First-principles data

r²SCAN+rVV10 predicts that a surface O atom (bonded to Si, and to Al of the adsorbate; 0.4 Å below the adsorbate-free surface's top heavy atom) beside reacted AlMe3 (split into C2H6Al (on O) and CH3 (on Si)) on CH3-terminated amorphous SiO2 (4.1 Si-CH3 nm⁻²) (θ = 0.69 nm⁻²) (remark: one small patch, and a learned potential made the glass; other products may be lower) has a bond length O-Si of 1.61 Å and a bond length O-Al (to the adsorbate) of 1.71 Å.